DFT results

Calculations on tetragonal La$_{5}$AgTe$_{8}$ [I$\bar{4}$, tetragonal] with r2SCAN+rVV10 yield a principal EFG component V$_{zz}$ at the Ag site of 5.84 ×10²¹ V/m² and an EFG asymmetry (Ag) of 0.00.

With r2SCAN+rVV10, we obtain for monoclinic Pb$_{3}$Te$_{2}$Cl$_{2}$ [C2/m, monoclinic] a principal EFG component V$_{zz}$ at the Te site of -8.97 ×10²¹ V/m², an EFG asymmetry (Te) of 0.08, a principal EFG component V$_{zz}$ at the Cl site of 3.79 ×10²¹ V/m², an EFG asymmetry (Cl) of 0.30, a modulus of the chlorine nuclear quadrupole coupling e²Qq/h of 7.49 MHz and a highest-frequency Cl NQR line of 3.80 MHz.

With DFT (r2SCAN), we obtain for ZrRhSi [Pnma] a principal EFG component V$_{zz}$ at the Si site of 0.54 ×10²¹ V/m² and an EFG asymmetry (Si) of 0.50.

With DFT (r2SCAN), we obtain for tetragonal SrZn$_{2}$InSn [I4mm, tetragonal] a principal EFG component V$_{zz}$ at the Sr site of 1.91 ×10²¹ V/m², an EFG asymmetry (Sr) of 0.00, a modulus of the strontium nuclear quadrupole coupling e²Qq/h of 14.1 MHz, a highest-frequency Sr NQR line of 2.34 MHz, a principal EFG component V$_{zz}$ at the Zn site of -3.21 ×10²¹ V/m² and an EFG asymmetry (Zn) of 0.03.

Calculations on tetragonal Sr$_{2}$Ag$_{4}$GeSb$_{3}$ [P$\bar{4}$m2, tetragonal] with r2SCAN+rVV10 yield a principal EFG component V$_{zz}$ at the Sr site of 2.11 ×10²¹ V/m², an EFG asymmetry (Sr) of 0.18, a modulus of the strontium nuclear quadrupole coupling e²Qq/h of 15.6 MHz, a highest-frequency Sr NQR line of 2.59 MHz, a principal EFG component V$_{zz}$ at the Ge site of -16.9 ×10²¹ V/m² and an EFG asymmetry (Ge) of 0.00.

Calculations on tetragonal Sr$_{2}$Pt$_{4}$Bi$_{3}$Sb [P$\bar{4}$m2, tetragonal] with r2SCAN+rVV10 yield a principal EFG component V$_{zz}$ at the Sr site of -0.40 ×10²¹ V/m², an EFG asymmetry (Sr) of 0.49, a modulus of the strontium nuclear quadrupole coupling e²Qq/h of 2.96 MHz, a highest-frequency Sr NQR line of 0.483 MHz, a principal EFG component V$_{zz}$ at the Sb site of -9.99 ×10²¹ V/m² and an EFG asymmetry (Sb) of 0.00.

Calculations on tetragonal TiNbPdAl [P4mm, tetragonal] with DFT (r2SCAN) yield a principal EFG component V$_{zz}$ at the Al site of -0.79 ×10²¹ V/m², an EFG asymmetry (Al) of 0.19, a modulus of the aluminum nuclear quadrupole coupling e²Qq/h of 2.82 MHz and a highest-frequency Al NQR line of 0.839 MHz.

Calculations on hexagonal NbPtGa [P$\bar{6}$m2, hexagonal] with DFT (r2SCAN) yield a principal EFG component V$_{zz}$ at the Nb site of -12.3 ×10²¹ V/m², an EFG asymmetry (Nb) of 0.00, a modulus of the niobium nuclear quadrupole coupling e²Qq/h of 94.9 MHz, a highest-frequency Nb NQR line of 15.8 MHz, a principal EFG component V$_{zz}$ at the Ga site of 6.41 ×10²¹ V/m² and an EFG asymmetry (Ga) of 0.00.